GGA-PBEsol run on beta-MoB in Cmcm finished: lowest optical phonon frequency at Γ (imaginary shown as negative) = 205.0 cm^-1